- CsLi6BiO6 (R-3m): r²SCAN formation energy -1.81 eV per atom
- Tl2HgO2 (P21/c): r²SCAN+rVV10 formation energy -0.61 eV per atom
- Sc8NiGa3 (P63mc): r²SCAN formation energy -0.53 eV per atom
- VF5 (P21): r²SCAN+rVV10 formation energy -2.95 eV per atom; vs expt.: VF5 (orthorhombic, Pnma): formation enthalpy -1481 kJ/mol, or -2.558 eV/atom
- Cs3Y3PuO8 (R-3m): r²SCAN formation energy -3.02 eV per atom
- NaUTiO5 (C2/c): r²SCAN+U formation energy -3.15 eV per atom
- Ti5AgSn3 (P63/mcm): r²SCAN formation energy -0.33 eV per atom
- LiUBr6 (C2/c): r²SCAN+rVV10 formation energy -1.52 eV per atom
- Sr2CaSb2 (P-3m1): r²SCAN+rVV10 formation energy -1.18 eV per atom
- C24H30N2O6 (P1): r²SCAN+rVV10 formation energy -0.23 eV per atom
- ordered TiIn0.8Ga0.2 (P4/mmm): r²SCAN formation energy -0.31 eV per atom
- Cs6PbI8 (R-3): r²SCAN+rVV10 formation energy -1.56 eV per atom
- Sr2ZnGa3Ge4 (P-4m2): r²SCAN formation energy -0.36 eV per atom
- TlNi2S3 (R-3m): r²SCAN formation energy -0.49 eV per atom
- CsCuInP6O18 (P-1): r²SCAN+U formation energy -2.31 eV per atom
- Sc2Zn2Sn (P4/mbm): r²SCAN formation energy -0.50 eV per atom
- ScZrRu (Ima2): r²SCAN formation energy -0.40 eV per atom
- Ca3Ir2B (C2/c): r²SCAN formation energy -0.51 eV per atom
- Al2Se2S (I41md): r²SCAN+rVV10 formation energy -1.02 eV per atom
- V2CrMn5B2 (P4/mbm): r²SCAN formation energy -0.20 eV per atom
- C14H16B2F4N4 (P21/c): r²SCAN+rVV10 formation energy -0.51 eV per atom
- SrMg8Ga4 (I4/mmm): r²SCAN formation energy -0.18 eV per atom
- OsCl3 (R-3m): r²SCAN+rVV10 formation energy -0.59 eV per atom; vs expt.: OsCl3 (phase not stated): formation enthalpy -190.4 kJ/mol (298 K)
- NiRh4Al5 (P4/mmm): r²SCAN formation energy -1.06 eV per atom
- Cr2O3 (Pbcn): r²SCAN+U formation energy -2.33 eV per atom; vs expt.: Cr2O3 (R-3c): formation enthalpy -1139.7 kJ/mol (298 K)
- C6H6IN (P32): r²SCAN+rVV10 formation energy -0.01 eV per atom
- ZrCo3 (R-3m): r²SCAN formation energy -0.16 eV per atom
- LiNiFeF6 (P42nm): r²SCAN+U formation energy -2.66 eV per atom
- ordered Hf0.5Ti0.5Sb0.5As0.5 (P-6m2): r²SCAN formation energy -0.88 eV per atom
- Ag6NiF8 (R-3): r²SCAN+U formation energy -1.39 eV per atom
- Hf3Pt12Ga (P4/mmm): r²SCAN formation energy -0.99 eV per atom
- Y2Fe2Al2C (C2/m): r²SCAN formation energy -0.33 eV per atom